r2SCAN meta-GGA run on InAgS₂ in #166, neutral point defect V_Ag, Ag-rich finished: E_form = 0.5 eV
r2SCAN meta-GGA run on Sc₂C₃N₆ in #167, neutral point defect V_N, N-rich finished: E_form = 3.4 eV
r2SCAN meta-GGA run on Zn₅Sr in #191, neutral point defect V_Zn, site 2c at 1/3 2/3 0, Zn-rich finished: E_form = 0.8 eV
r2SCAN meta-GGA run on scheelite-type ZnSrF₄, neutral point defect V_F, F-rich finished: E_form = 5.8 eV
r2SCAN meta-GGA run on AgErBaS₃ in #12, neutral point defect V_S, site 2d at 0 0.5 0.5, S-rich finished: E_form = 2.5 eV
r2SCAN+rVV10 run on GeAs₄Te₇ in #164, neutral point defect V_Te, site 1b at 0 0 0.5, Te-rich finished: E_form = 1.0 eV
r2SCAN meta-GGA run on ZnTa2O6 in Pbcn, neutral Zn vacancy, Zn-rich finished: E_form = 6.7 eV
r2SCAN meta-GGA run on Mg4TiN4 in P-1, neutral Mg vacancy, site 2i at 0.25 0.74 0.5, Mg-rich finished: E_form = 5.5 eV